Computed values

r2SCAN+rVV10 predicts that orthorhombic Rb₂CuGeCl₅ (Cmc2₁) has an electron effective mass m* of 0.87 mₑ.
r2SCAN predicts that orthorhombic Ce₂O(AsO₄)₂ (Cmce) has an electron effective mass m* of 40.00 mₑ.
r2SCAN+rVV10 predicts that rhombohedral Rb-K-Zn-Bi compound Rb₂K₂ZnBi₂ (R-3m) has an electron effective mass m* of 0.22 mₑ.
r2SCAN gives TlCm3O6 (Cmc21) an electron effective mass m* of 0.45 mₑ.
r2SCAN+U+rVV10 predicts that rhombohedral MnNpBr₆ (manganese neptunium bromide) (R-3) has an electron effective mass m* of 7.30 mₑ.
r2SCAN+rVV10 gives monoclinic K₂PbPuSe₄ (potassium lead plutonium selenide) (P2/m) an electron effective mass m* of 7.60 mₑ.
r2SCAN predicts that triclinic SbO(SO₄) (P-1) has an electron effective mass m* of 0.55 mₑ.
r2SCAN+U+rVV10 predicts that trigonal Cs₃NaCr₂Cl₉ (cesium sodium chromium chloride) (P-3m1) has an electron effective mass m* of 0.77 mₑ.
r2SCAN predicts that rhombohedral Sn₃(AsO₄)F₃ (R3) has an electron effective mass m* of 1.40 mₑ.
r2SCAN gives cubic MnRh₅S₈ (manganese rhodium sulfide) (F-43m) an electron effective mass m* of 1.70 mₑ.
r2SCAN predicts that cubic GdNiSb has an electron effective mass m* of 0.69 mₑ.
r2SCAN+rVV10 gives monoclinic diarsenic triselenide (P2₁/m) an electron effective mass m* of 0.21 mₑ. In experiments on As2Se3 (phase not stated), the electron mass is 0.36 m_e.